Simulation summary

r2SCAN run on NbFe₂In [Fm3̄m] (remark: doubtful: a missing or small moment may come from starting with too little spin, or none) finished: formation energy from the elements = 0.20 eV/atom
HISS+SOC run on BaMg₂As₂ [I4/mmm] finished: theoretical bandgap = 1.31 eV
PET-MAD-S 1.6 (machine-learned potential) run on BaSiF6 [R-3m], (11-20) surface, 14.4 Å film finished: E_surf = 0.34 J/m2
HSE06 run on Mg₂ZnSi(010) surface [Amm2], 11.7 Å film finished: WF = 3.95 eV
HSE06 run on YPtPdIn [P-3m1], neutral Pt vacancy, 32-atom cell, from the pure elements (remark: doubtful: it includes the strain energy of another functional's geometry) finished: defect formation energy = 2.05 eV
r2SCAN+SOC run on Sn₃Si₅C₃Ge₅ [Pm] finished: DOS within ~0.4 eV of E_F = 0.072 states/eV per atom
optB86b-vdW run on Ni4InSn6 [I-42m], (001) surface, 9.4 Å film finished: DOS within ~0.2 eV of E_F = 0.580 states/eV per atom
PBEsol run on NbTaSi₃C₅ [P3m1], nitrogen-on-carbon substitution (site 3 of 5), 20% N finished: lattice parameter along the a axis = 3.155 angstrom, unit cell dimension c = 13.46 angstrom, mean dopant–neighbour distance over the 4 closest atoms = 1.932 angstrom, atomic volume change ΔΩ/Ω_0 = -1.307 %
HSE06 run on 15R-silicon carbide [R3m], gold-on-silicon substitution (site 2 of 5), 1 in 20 finished: theoretical max. energy gap near E_F = 0.799 eV, theoretical energy of the lowest unoccupied state relative to the highest occupied state = 0.000 eV [experiment: undoped SiC (15R, R3m): band gap = 3.02 eV]
r2SCAN run on PbCl2F [I4/mmm] (remark: doubtful: the cell and its end members may not have kept one structure) finished: PbF₃–PbCl₃ mixing energy (Fm3̄m endmembers as reference) = -12.54 meV atom⁻¹
PBEsol run on K₂SnBr₄(100) surface [C2/m], 18.6 Å film finished: theoretical direct band gap = 2.465 eV
SCAN+rVV10 run on Sc₄Pd₄SnPb [P4/m] finished: theoretical bandgap = 0.00 eV
OFR2 run on CaLa₂As₂ [P4/mbm] finished: DOS within ~0.2 eV of E_F = 0.398 states/eV per atom
r2SCAN+D4 run on CsAlSe₂ [Ama2] (remark: doubtful) finished: orientationally averaged effective hole mass (harmonic average) = 2.285 m_0
PBEsol run on ScFeSi(100) surface [P4/nmm], 11.7 Å film finished: DOS within ~0.2 eV of E_F = 0.902 states/eV per atom, spin polarisation in the vicinity of the Fermi level = -21.60 %, largest atomic spin magnetic moment = 1.149 μ_B
PBEsol run on WPt2Ni [I4/mmm], (100) surface, 9.5 Å film finished: DOS within ~0.2 eV of E_F = 0.745 states/eV per atom